Al4TeSe2S [Pm] by r2SCAN+D3(BJ) -> highest zone-center phonon frequency of the computed cell 465.6 cm^-1
chalcopyrite InAgS2 [I-42d, tetragonal] by SOGGA -> highest zone-center phonon frequency of the computed cell 315.0 cm^-1
Si4SnGe3 [P1, triclinic] by hybrid DFT (HSE06) -> highest zone-center phonon frequency of the computed cell 496.7 cm^-1, mixing energy relative to SiGe and SiSn in the C2/c structure 16.66 meV atom⁻¹
Al4PtNi [P4/mmm, tetragonal] by DFT-LDA (remark: doubtful) -> highest zone-center phonon frequency of the computed cell 371.7 cm^-1
Sn3Os2FeNb3Li3 [Imm2, orthorhombic] by hybrid DFT (HSE06) -> highest zone-center phonon frequency of the computed cell 455.1 cm^-1, mixing energy relative to LiNbFeSn and LiNbOsSn in the F-43m structure 5.933 meV atom⁻¹
ZnIn2SiTe4 [I-42m, tetragonal] by SevenNet-0 (machine-learned potential) -> highest zone-center phonon frequency of the computed cell 311.4 cm^-1
VLa2AsO8 [I-4m2, tetragonal] by DFT (r2SCAN) -> highest zone-center phonon frequency of the computed cell 885.3 cm^-1, mixing energy relative to LaVO4 and LaAsO4 in the I41/amd structure -0.493 meV atom⁻¹
PbPtAl2Ca [Fmm2, orthorhombic] by SevenNet-0 (machine-learned potential) (remark: doubtful: it relaxed to a cell whose proportions differ from the given one's by over 8%) -> highest zone-center phonon frequency of the computed cell 361.5 cm^-1
GeSeTe [P2_1/m, monoclinic] by rVV10 -> highest zone-center phonon frequency of the computed cell 212.0 cm^-1
SnGe3O8 [R-3, rhombohedral] by SOGGA -> highest zone-center phonon frequency of the computed cell 727.4 cm^-1
ZnSF [C2] by DFT (PBEsol) -> highest zone-center phonon frequency of the computed cell 506.7 cm^-1
GaAlO2 [Cc, monoclinic] by DFT (r2SCAN) -> highest zone-center phonon frequency of the computed cell 764.0 cm^-1, mixing energy relative to GaO and AlO in the Imm2 structure -55.33 meV atom⁻¹